[r²SCAN+SOC] LaZnGe in P63/mmc: DOS near EF (about ±0.2 eV) = 0.606 states/eV per atom
[HSE06+D3] β-GaS, at 4 GPa: calculated direct band gap = 2.754 eV [measured: GaS (P63/mmc) at ambient pressure: smallest direct gap = 2.8 eV (298 K, approximate one-photon absorption edge)]